First-principles data

* TiW (space group Pmm2): PBEsol formation energy from the elements 0.04 eV per atom
* ZrO₂ (space group P4₂/nmc), under +3% shear between [100] and [001]: PET-OMAD-S+D3(BJ) (machine-learned potential) mean phonon thermal conductivity κph at a temperature of 300 K 6.824 W/(m K), κph(300 K) perpendicular to the c axis 7.521 W/(m K), lattice thermal conductivity parallel to c (300 K) 5.430 W/(m K), κl,avg (300 K, no isotope scattering) 6.859 W/(m K); vs observed: unstrained ZrO2 (tetragonal (Y-TZP), P42/nmc): thermal conductivity 3 W/(m K) (ceramic, yttria-stabilised); unstrained ZrO2 (tetragonal, P42/nmc): thermal conductivity 2.5 W/(m K) (ceramic, 293 K, Y2O3-stabilised (Y-TZP))